Calculated properties

one-shot HSE06 on r²SCAN+rVV10 orbitals and geometries gives an isolated slab with 5 metal-atom layers built from bulk P21/c ZrO2 in the (-111) orientation (adsorbate density 5 H2O/44 Å² on each face) (remark: not checked against measurements; some molecules are loosely bound and turn easily; sensitive to the arrangement of H) an IP − IP_bare (each from the bulk valence band edge and averaged over both faces) of -1.40 eV.